DFT (r2SCAN) run on ThSbAs (space group I4/mmm, No. 139) finished: intrinsic resistivity at 300 K = 17 μΩ·cm
DFT (r2SCAN) run on CuLi2H (space group R-3m, No. 166) finished: intrinsic resistivity at 300 K = 11 μΩ·cm
DFT-PBEsol run on Sn2Hg2SrNa (space group P-6m2, No. 187) finished: intrinsic resistivity at 300 K = 50 μΩ·cm
DFT-PBEsol run on rock salt tantalum monocarbide (space group Fm-3m, No. 225) finished: intrinsic resistivity at 300 K = 15 μΩ·cm; vs expt.: resistivity = 30 μΩ cm (NaCl type)